Computed values

Hf2Ti2S5Se3 (Pm), Te substituting for Se (site 1 of 3), 1 in 6 by PET-OMat-S+D3(BJ) (machine-learned potential) -> energy of substitution 0.75 eV
Fe3O4 (I41/amd), P substituting for O, 1 in 16 by PBEsol (remark: doubtful) -> energy of substitution 3.37 eV
SnCa2GeTe4 (P2/m, monoclinic), point defect Sb(Sn), 1-in-4 replacement by MACE-MPA-0 (machine-learned potential) -> energy of substitution 0.87 eV
Ba3SSe2 (P-3m1, trigonal), point defect N(S), 1-in-4 replacement by HSE06 (remark: doubtful: it includes the strain energy of another functional's geometry) -> energy of substitution 5.20 eV
PdPtSi (Pnma, orthorhombic), point defect Au(Pd), 1-in-8 replacement by PBEsol -> energy of substitution 1.19 eV
Cu4AgTi3 (Pmm2, orthorhombic), point defect Au(Ag), 1-in-4 replacement by HSE06 (remark: doubtful: it includes the strain energy of another functional's geometry) -> energy of substitution -0.84 eV
Al4GaBP6 (P1, triclinic), point defect Cd(Al) (site 2 of 4), 1-in-8 replacement by HSE06 (remark: doubtful: it includes the strain energy of another functional's geometry) -> energy of substitution 2.32 eV
gamma-Ti3O5 (C2/c, monoclinic), vanadium on the titanium site (site 2 of 2), 1-in-12 replacement by r2SCAN -> energy of substitution 0.70 eV
CV2 (P-3m1), Cd substituting for V, 1 in 18 by HSE06 -> energy of substitution 4.02 eV
PNF2 (Cmc21, orthorhombic), point defect Ge(N), 1-in-8 replacement by PET-OMat-S+D3(BJ) (machine-learned potential) -> energy of substitution 3.60 eV
Al5GaP6 (P31m, trigonal), point defect O(P) (site 2 of 3), 1-in-18 replacement by LDA (remark: doubtful: it includes the strain energy of another functional's geometry) -> energy of substitution -1.97 eV
Zn6Cu5Pd (C2/m, monoclinic), point defect Li(Zn) (next to 6 Cu, 2 Pd and 4 Zn), 1-in-18 replacement by PBEsol -> energy of substitution -0.04 eV
BiPt2Te3 (P-3m1, trigonal), point defect Sn(Bi), 1-in-6 replacement by HSE06 -> energy of substitution -0.12 eV
Hf2RuSi2 (C2/m), Co substituting for Ru, 1 in 6 by MACE-MPA-0 (machine-learned potential) -> energy of substitution 0.16 eV
Ru4Zr3Sc (R-3m, rhombohedral), point defect Nb(Sc), 1-in-4 replacement by optB88-vdW (remark: doubtful: it includes the strain energy of another functional's geometry) -> energy of substitution 0.97 eV
chalcopyrite CdGeP2 (I-42d), Au substituting for Ge, 1 in 10 by PET-MAD-S 1.6+D3(BJ) (machine-learned potential) -> energy of substitution 1.81 eV